{"formula": "NaSnTeI", "sg": "P4/nmm", "xc": "HSE06 with spin-orbit coupling", "calculated band gap [eV]": 0.54}
{"formula": "Bi2Mg4Te3I2", "sg": "P-3m1", "xc": "optB86b-vdW", "calculated band gap [eV]": 0.00}
{"formula": "Cu2ZnSiO4", "sg": "C222", "xc": "hybrid DFT (HSE06)", "calculated band gap [eV]": 2.64}
{"formula": "artroeite (PbAl(OH)2F3)", "xc": "hybrid DFT (HSE06)", "calculated band gap [eV]": 5.93}